Formula & Symmetry & Case & Theory & Remark & Result & expt. \\
\hline
NiAgPt₂Si₄ & Pm & under biaxial strain of +3% in the (001) plane, other dimensions fixed & DFT-PBEsol & - & DOS near EF (about ±0.2 eV) 0.337 states/eV per atom; energy relative to the unstrained structure 25.52 meV per atom; half-trace of the in-plane stress tensor (compression negative) 8.679 GPa & - \\
Co₂RuTa & P4/mmm & +2.4% uniaxial deformation along [100], cell otherwise fixed & DFT-r2SCAN & - & DOS near EF (about ±0.2 eV) 0.930 states/eV per atom; average vF 3.328 10⁵ m/s; energy relative to the unstrained structure 8.483 meV per atom; σ (uniaxial, tension positive) 8.957 GPa & - \\
BiFeBa₂O₆ & Fm3̄m & - & PBEsol+SOC & not the ground state & DOS near EF (about ±0.2 eV) 0.234 states/eV per atom; largest local magnetic moment (spin contribution) 2.551 μ_B; maximum absolute local orbital moment 0.027 μ_B & - \\
Mo₆AlNb & P4/mmm & under biaxial strain of +1.5% in the (001) plane & SCAN & - & DOS near EF (about ±0.2 eV) 0.875 states/eV per atom & - \\
ordered IrGa₀.₂Al₀.₈ & P4/mmm & shear strain of +4.5% between the [110] and [001] directions & optB86b-vdW & - & DOS near EF (about ±0.2 eV) 0.309 states/eV per atom & - \\
RhTa & Cmmm & - & DFT (LDA) & doubtful: the average over energy may be far from the value at the Fermi level itself, and can even change the other way & DOS near EF (about ±0.2 eV) 0.838 states/eV per atom & - \\
AgCs₂GeBr₅Cl & I4mm & - & OFR2 & - & DOS near EF (about ±0.2 eV) 0.134 states/eV per atom & - \\
MnTe₂ & Cmce & under biaxial strain of +0.8% in the (001) plane & rev-vdW-DF2 & - & DOS near EF (about ±0.2 eV) 0.742 states/eV per atom; DOS spin polarization near EF -16.87 %; largest local magnetic moment (spin contribution) 2.937 μ_B; E_MCA (positive: easy axis, negative: easy plane) 0.782 meV per atom; MAE density (easy axis if positive) 4.857 MJ/m³; M_orb for the most magnetic atomic species 0.073 μ_B & unstrained MnTe2 (cubic, Pa-3): ordered moment 5 μB (for Mn, 4.2 K) \\
gamma-AlTi & - & shear strain of +3% between the [110] and [001] directions & v2-sregTM & - & DOS near EF (about ±0.2 eV) 0.871 states/eV per atom; average vF 3.771 10⁵ m/s & - \\
Mn₂FeSi₂ & Immm & - & DFT-r2SCAN & - & DOS near EF (about ±0.2 eV) 0.366 states/eV per atom; DOS spin polarization near EF -3.95 %; G_Hill 79.65 GPa; E_Hill 200.4 GPa; largest local magnetic moment (spin contribution) 3.109 μ_B; VRH Poisson's ratio 0.258 & - \\
Sn₂Cu₂Ca & I4/mmm & - & DFT-PBEsol & - & DOS near EF (about ±0.2 eV) 0.329 states/eV per atom & - \\
RbGeTe2 & I4/mcm & on the lattice of RbSnTe2 & DFT-r2SCAN & - & DOS near EF (about ±0.2 eV) 0.415 states/eV per atom & - \\